[r²SCAN] monoclinic Zn4Ga2MgAl (space group C2/m), 1 + 1 superlattice: mean distance from Al to its 12 nearest neighbours = 2.808 Å, mean distance from Mg to its 12 nearest neighbours = 2.846 Å
[r²SCAN] orthorhombic CdTiAlGa (space group Pmmm), 1 + 1 superlattice: mean distance from Al to its 12 nearest neighbours = 2.868 Å